α-cristobalite SiO2(101) with 4.9 single silanols per nm², etch step (*O)2SiCl2 + Cl2(g) → (*O)SiCl3 + *OCl (Cl2 breaking the Si-O back bond; once the site has reacted with 1 HCl), 1.63 nm² cell | transition-state theory on RPBE//r²SCAN+rVV10 (remark: r2SCAN+rVV10 missed its lab check on barriers; a lower path may exist; this method's largest rise lies between other states) | log10 of the reaction rate per free site in s⁻¹ from the gas phase at 1 Torr and 25 °C: -45.2 | log10 of the reaction rate per free site in s⁻¹ from the gas phase at 1 Torr and 250 °C: -25.1 | log10 of the reaction rate per free site in s⁻¹ from the gas phase at 1 Torr and 600 °C: -14.2